Calculated properties

formula, symmetry, case, theory, surface energy [J/m2]
Ag2SrLi2, "P4/mmm, tetragonal", (100)-oriented surface, r2SCAN, 0.65
Er6BeS5, C2/m, (131) surface, r2SCAN, 0.84
SnMgP2, "I-42d, tetragonal", (102)-oriented surface, r2SCAN, 0.82
AlU, "Cmcm, orthorhombic", (111)-oriented surface, r2SCAN, 1.36
Ta2ZnO6, "P4_2/mnm, tetragonal", (101)-oriented surface, r²SCAN+rVV10, 1.47
SnBeTl2Te4, "I-42m, tetragonal", (310)-oriented surface, r²SCAN+rVV10, 0.39
PbBe2SiAs4, "I-4, tetragonal", (103)-oriented surface, r2SCAN, 0.78
Sc3In5, Cmmm, (010) surface, r2SCAN, 1.00